First-principles data

[LAK on r²SCAN geometries] amorphous InGaZnO4 of low density (4.75 g/cm³), Zn atom (bonded to 4 O; 3.27 Å from the defect) at interstitial H (charge +1; as a hydroxyl; nearest metals Zn at 2.4 Å, Ga at 2.5 Å, Zn at 2.7 Å, Zn at 3.3 Å and Zn at 3.3 Å) (remark: such values missed their lab check; a learned potential made the glass; includes a lasting rearrangement of the glass): ⁶⁷Zn quadrupole coupling constant (C_Q) = 16.7 MHz